C (space group Fd-3m), interstitial C next to interstitial H, charge 0, spin 1/2, about Cs symmetry, nucleus: C with 4 C at 1.49 to 1.56 Å, 2.21 Å from the atom with the most spin, mean of 2 alike / DD-PBE0 on HSE06 geometries / ¹³C Fermi contact term a 36.8 MHz / axial component b of the carbon-13 hyperfine tensor (A∥ = a + 2b) 3.35 MHz / integrated spin magnetization in the atom's Voronoi volume 0.029 electrons
the reaction Co(iPr-amd)2* + H* → Co(iPr-amd)* + HiPr-amd* on Si-terminated CoSi2(111), HiPr-amd: N,N'-diisopropylacetamidine, iPr-amd: N,N'-diisopropylacetamidinate / r2SCAN+rVV10//rev-vdW-DF2 (remark: this method puts whole depositions too far uphill) / reaction energy relative to isolated adsorbed species, without coadsorbate interactions -1.84 eV
gas-phase dissociative electron attachment e⁻ + Mg(vinyl)Cl → Mg(vinyl)⁻ + Cl / B2GP-PLYP-D3(BJ)//ωB97X-D3(BJ) (remark: not checked against measurements) / 0 K thermochemical limit for the reaction 3.92 eV
BN (space group F-43m), In on B's site, neutral / PBEsol (partly with r2SCAN force constants) + T-matrix and Boltzmann transport (remark: the same calculation in r2SCAN missed its lab check; from a small supercell, whose images affect the defect strongly) / critical defect concentration for a 10% drop in κ_L at 300 K 2.6e+18 cm⁻³ / critical defect concentration for a 50% drop in κ_L at 300 K 4.8e+19 cm⁻³
GaN (wurtzite), Li content 12.5% and P content 12.5% of cation sites, stress-free, Ga36Li6P6N48 SQS supercell, one configuration / r2SCAN+rVV10 / mass density 5.328 g/cm3 / ω_eff,⊥ of the polar phonons (⊥ c) 509 cm^-1 / effective polar phonon frequency along c 443 cm^-1
dication [Bi(C3H4N2)(OH)(H2O)4]²⁺ in water, pentagonal pyramidal, singlet, ligand bound by 1 ring N, protonated at ring N; ligand, in any protonation state: pyrazole / ωB97M-V/SMD//B3LYP-D4 with no outer waters / E_HOMO -10.012 eV / energy of the lowest unoccupied molecular orbital (which may be diffuse) 0.481 eV / gas-to-solution transfer energy (continuum solvent model) -856.2 kJ/mol / dipole moment μ about the centre of mass 5.65 D
vtms adsorbed on Al-terminated θ-CuAl2(001), vtms: vinyltrimethylsilane, SiC5H12 / detailed balance with unit sticking on r2SCAN+rVV10//rev-vdW-DF2 (remark: the same calculation in rev-vdW-DF2 missed its lab check on binding energies) / log10(k_d/s⁻¹) for desorption at 200 °C 0.4 / log10(k_d/s⁻¹) for desorption at 300 °C 3.5 / log10(k_d/s⁻¹) for desorption at 400 °C 5.6
aqueous cleavage of the Si-O bond of SiF3-OSi(CH3)3 (a cluster model of a silylated oxide or low-k film) by water, 3 additional explicit water molecules, pure water, associative mechanism / ωB97M-V/C-PCM//B3LYP-D4 (remark: this method missed its lab check) / Gibbs free energy of the reactant complex relative to the separated reactants at 25 °C 29.2 kJ/mol / Gibbs energy of the first transition state relative to the separated reactants (2 Si-O bonds form, 25 °C) 79.8 kJ/mol / Gibbs free energy of the first intermediate (adduct) relative to the separated reactants at 25 °C 40.2 kJ/mol / ΔG_TS2 (Si-O breaking + H transfer, T = 25 °C, relative to the free reactants) 60.9 kJ/mol / Gibbs free energy of the second intermediate (adduct) relative to the separated reactants at 25 °C 39.8 kJ/mol / free energy of the H-transfer transition state TS3 relative to the isolated reactants at 25 °C 37.9 kJ/mol
monoclinic ZrO2(-111), hydroxylated (4.5 bridging OH per nm²), reaction O-H* + HfCl4 → O-HfCl3* + HCl at a full inhibitor layer of acetylacetone (enol) (bound by Hacac + OH* → C5H7O2* + H2O; 3.0 per nm²), less one molecule per cell,, surface cell area 1.33 nm², p = 10 Pa / transition-state theory on rev-vdW-DF2//r2SCAN+rVV10 (remark: not checked against measurements; a lower path may exist; from a constrained structure, not a true saddle; the reference layer relaxed to a lower form; the top may be a constrained point on the way into the layer; with estimated vibrations) / lg(r_net / s⁻¹) per site, competing pathways excluded, T = 150 °C 4.1 / lg(r_net / s⁻¹) per site, competing pathways excluded, T = 250 °C 4.1 / lg(r_net / s⁻¹) per site, competing pathways excluded, T = 350 °C 4.1
aqueous hydrolysis of the silicon model compound Si(OH)3-SiH3 at the Si-Si bond, 6 additional explicit water molecules, pure water, associative mechanism / LC-ωPBE-D3(BJ)/SMD//B3LYP-D4 (remark: this method missed its lab check) / activation free energy at 25 °C (largest rise from the reactants or any earlier minimum) 100.8 kJ/mol / log10 of the Eyring rate constant per bond (s⁻¹) in pure water at 25 °C -4.9
amorphous Ga-Zn-O with Ga:Zn = 1:1, O atom (bonded to 1 Ga and 2 Zn; 3.10 Å from the defect) at an O vacancy holding one H (charge +1; as H on metal; the missing O was bonded to 2 Ga and 2 Zn; nearest metals Zn at 1.6 Å, Zn at 1.9 Å, Ga at 3.1 Å, Zn at 3.1 Å and Ga at 3.2 Å) / r²SCAN (remark: such values missed their lab check; a learned potential made the glass; includes a lasting rearrangement of the glass) / C_Q (e²qQ/h) of ¹⁷O 3.97 MHz / η_Q 0.57
clean (110) surface of RuAl, Cl atom (bonded to Al and 2 Ru of the surface; one of 2 alike) of reacted SnCl4 (split into Cl2Sn (on Ru) and 2 × Cl (on Al and Ru)), surface coverage 1.00 nm⁻² / RPBE ΔSCF on r2SCAN+rVV10 geometries (remark: its lab check passed, but had no case like this; other products may be lower) / BE(Cl 2p3/2) relative to the Fermi edge with single-line experimental calibration 198.90 eV
clean (100) surface of TiN, O atom (bonded to H and C; donating an H bond to N) of intact adsorbed HCOOH, surface coverage 0.86 nm⁻² / r2SCAN ΔSCF on r2SCAN+rVV10 geometries (remark: its lab check passed, but had no case like this; at best metastable, as a reacted form is lower) / BE(O 1s) relative to the Fermi edge with single-line experimental calibration 533.44 eV
pristine (0001) facet of β-phase Si3N4, surface Si atom (bonded to 3 N, and to S of the adsorbate; 0.3 Å below the adsorbate-free surface's top heavy atom) beside intact adsorbed EtSH, surface coverage 0.67 nm⁻² / r2SCAN ΔSCF on r2SCAN+rVV10 geometries (remark: its lab check passed, but had no case like this; the surface is metastable, as it has a lower form; at best metastable, as a reacted form is lower) / silicon 2p3/2 ionisation energy referred to the adsorbate-free surface's vacuum level after calibration against a single measured line 106.87 eV / E_B(Si 2p3/2) − E_B(substrate Si 2p3/2) 0.06 eV / initial-state contribution to the Si 2p3/2 core-level shift relative to the substrate peak 0.16 eV / core-hole screening contribution to the Si 2p3/2 BE shift relative to the substrate signal -0.10 eV
the aqueous equilibrium [Ga(H2O)6]³⁺ + C2H6O2 ⇌ [Ga(C2H6O2)(H2O)4]³⁺ + 2 H2O, ligand, in any protonation state: ethylene glycol / ωB97M-V/SMD//B3LYP-D4 with 12 explicit outer waters (remark: this method missed its lab check; the method's mean absolute error on like measurements is 1.8 log units) / log₁₀ K_bind (25 °C) -1.0 / standard Gibbs free energy change for the reaction at 25 °C 5.5 kJ/mol
OH-covered wurtzite CoO(0001) (5.7 bridging OH/nm²) as a model for the native oxide on Co, reaction Ru(tmm)(CO)3 → C7H5O3Ru* + H* (by C-H scission; Ru(tmm)(CO)3 = tricarbonyl(trimethylenemethane)ruthenium) at a full inhibitor layer of acetic acid (bound by AcOH + OH* → C2H3O2* + H2O; 5.7 per nm²), surface cell area 1.40 nm², p = 10 Pa / transition-state theory on r2SCAN+rVV10 (remark: not checked against measurements; from a constrained structure, not a true saddle; the final products' energy is unknown; with estimated vibrations) / lg(r_net / s⁻¹) per site, competing pathways excluded, T = 150 °C -31.3 / lg(r_net / s⁻¹) per site, competing pathways excluded, T = 250 °C -25.5 / lg(r_net / s⁻¹) per site, competing pathways excluded, T = 350 °C -21.5
O2* → 2 O* on O-precovered Rh(111) (9.9 O/nm²), slab cell with a surface area of 1.01 nm² / harmonic transition-state theory on RPBE//rev-vdW-DF2 (remark: the layer rearranges into a higher form than its reference, and a lower one may exist; the search may have missed a lower arrangement of the layer; any barrier to entering the layer is left out) / log10 of the unblocked reaction probability per gas-surface encounter at 300 °C (no blocking by the layer) -13.8
initially bare AlN(10-10), after adsorbing 1.1 HCl per nm², reaction HCl(g) → HCl(surface, split or whole), 0.93 nm² cell / (RPA+rSE)@PBEsol//r2SCAN+rVV10 (remark: not checked against measurements) / ΔE_r averaged over coverage from 0 to this value -3.28 eV
the gas-phase reaction CoCp(CO)2 + H2 → CoH(CO)2 + CpH / ωB97M-V//PBE0-D3(BJ) (remark: not checked against measurements; unsure, as CCSD(T) disagrees; a ground state's spin is unsure) / ΔH(298 K) of reaction 197.9 kJ/mol / ΔG_r at 298 K and 1 bar 171 kJ/mol / ΔG_r at 500 K and 1 bar 152 kJ/mol / ΔG_r at 700 K and 1 bar 134 kJ/mol
gas-phase reaction [Mg(NH2)2]2 → 2 Mg(NH2)2 / a collision-limit estimate on ωB97M-V//PBE0-D3(BJ) (remark: not checked against measurements) / log10 of the upper limit to the high-pressure-limit rate constant (s⁻¹) at 200 °C -8.8 / log10 of the upper limit to the high-pressure-limit rate constant (s⁻¹) at 300 °C -3.9 / log10 of the upper limit to the high-pressure-limit rate constant (s⁻¹) at 400 °C -0.5
gas-phase ion-pair formation e⁻ + Hf(vinyl)Cl3 → Hf(vinyl)Cl2⁺ + Cl⁻ + e⁻ / PBE0-D3(BJ)//ωB97X-D3(BJ) (remark: not checked against measurements) / 0 K thermochemical limit for the reaction 8.60 eV
GaN, Al_{Ga}–H_{i} complex, q = +1 / r²SCAN (remark: such values missed their lab check, which had only other elements) / initial-state Ga 2p core-level binding-energy shift relative to the perfect crystal, averaged over 2 atoms 2.6 Å from the defect center 0.43 eV / initial-state Ga 2p core-level binding energy shift relative to the pristine crystal for an atom 2.8 Å from the defect center 1.30 eV / initial-state Ga 2p core-level binding-energy shift relative to the perfect crystal, averaged over 4 atoms 4.0 Å from the defect center 0.26 eV / initial-state Ga 2p core-level binding energy shift relative to the pristine crystal for an atom 4.7 Å from the defect center 0.53 eV / initial-state Ga 2p core-level binding energy shift relative to the pristine crystal for an atom 5.3 Å from the defect center 0.53 eV
uncharged aqueous species [Ta(NCS)(OH)4(H2O)], distorted octahedral, singlet, ligand bound by 1 N; ligand, in any protonation state: thiocyanate / ωB97M-V/SMD//B3LYP-D4 with no outer waters / E_HOMO -8.915 eV / energy of the lowest unoccupied molecular orbital (which may be diffuse) 0.588 eV / gas-to-solution transfer energy (continuum solvent model) -127.2 kJ/mol / dipole moment μ 9.65 D
amorphous indium gallium zinc oxide with an atomic ratio of In:Ga:Zn = 1:4:1, Ga atom (neighbours O at 1.85, 1.86, 1.86 and 2.00 Å; nearest metal In at 3.15 Å; 2.04 Å from the defect) at an O vacancy (charge +1; the missing O was bonded to 3 Ga; nearest metals Ga at 1.8 Å, Ga at 2.0 Å, Ga at 2.2 Å, Zn at 2.9 Å and Ga at 2.9 Å) / HSE06 on r2SCAN geometries (remark: a learned potential made the glass; it may ionize in a larger cell; this form is never the stable one in HSE06) / s-like net spin within the atom's PAW radius 0.008 electrons / p spin population ρ_p inside the atom's PAW sphere 0.004 electrons / d-orbital spin population in the atom's PAW sphere 0.001 electrons
an isolated pair of neutral Ar and In atoms, lowest electronic state found / scalar-relativistic r2SCAN / highest occupied molecular orbital energy at a separation of 1.2 Å -2.82 eV / highest occupied molecular orbital energy at a separation of 1.3 Å -2.78 eV / highest occupied molecular orbital energy at a separation of 1.4 Å -2.73 eV / highest occupied molecular orbital energy at a separation of 1.5 Å -2.69 eV / highest occupied molecular orbital energy at a separation of 1.6 Å -2.66 eV / highest occupied molecular orbital energy at a separation of 1.8 Å -2.65 eV
Al0.83Sc0.17N in the zinc blende structure with compensating vacancy concentrations of 4.17% on the cation sublattice and 4.17% on the nitrogen sublattice, stress-free, Al38Sc8N46 SQS supercell, one configuration / r2SCAN+rVV10 / mean Bader charge on Al atoms 2.48 e / mean Bader charge on Sc atoms 1.88 e / mean Bader charge on N atoms -2.38 e
Lu-substituted wurtzite GaN (16.7% cation-site substitution), (0001) thin film under +2% biaxial strain, one quasirandom Ga40Lu8N48 supercell / r2SCAN+rVV10 / mass density 6.802 g/cm3 / ω_eff,⊥ of the polar phonons (⊥ c) 506 cm^-1 / effective polar phonon frequency along c 457 cm^-1
gaseous HfS, name: hafnium monosulfide / ωB97X-D3(BJ) / d(Hf–S) 2.156 Å
native oxide of tungsten, modeled as amorphous WO3 with 4.1 OH per nm², reaction O-H* + HfCp2Me2 → O-Hf(C5H5)2Me* + CH4 (HfCp2Me2 = bis(cyclopentadienyl)dimethylhafnium), in-plane cell area 1.46 nm² / HSE06-D3(BJ)//r2SCAN+rVV10 (remark: not checked against measurements; one patch of a glass that a learned potential made) / ΔE, separated reactants → adsorbed products -3.34 eV / reaction energy including product desorption, relative to the separated reactants -3.06 eV / energy of desorption of the volatile product 0.28 eV
amorphous In-Ga-Zn oxide (In:Ga:Zn = 4:1:1), H atom (neighbours In at 1.75 Å (which has 5 O), In at 2.05 Å (6 O); nearest O at 2.25 and 2.54 Å) at interstitial H (charge -1; as H on metal; nearest metals In at 1.7 Å, In at 2.1 Å, In at 3.1 Å, Ga at 3.2 Å and Ga at 3.4 Å) / LAK on r2SCAN geometries (remark: such values missed their lab check, which had only other elements; a learned potential made the glass; usually not the lowest form at this charge) / ²H quadrupole coupling constant C_Q 0.076 MHz / η_Q 0.14
Σ9 (111)/(-1-15)[1-10] asymmetric tilt grain boundary in rock-salt MgO / r²SCAN / d_min(Mg-Mg) 2.69 Å / d_min(Mg-O) 1.90 Å / d_min(O-O) 2.67 Å
gas-phase dissociative ionization e⁻ + GaH(OtBu) → Ga(OtBu) + H⁺ + 2 e⁻ / ωB97M-V//ωB97X-D3(BJ) (remark: not checked against measurements) / 0 K thermochemical limit for the reaction 14.45 eV